1. ZnS (P3m1, #156): r²SCAN rms displacement at 298 K (Zn, c) 0.102 Å, rms displacement at 298 K (Zn, perpendicular to c) 0.102 Å, rms displacement at 298 K (S, c) 0.089 Å, rms displacement at 298 K (S, perpendicular to c) 0.090 Å
2. L12 AgPt<sub>3</sub> (Pm-3m, #221): r²SCAN rms displacement along one axis at 298 K (Pt) 0.077 Å, rms displacement along one axis at 298 K (Ag) 0.077 Å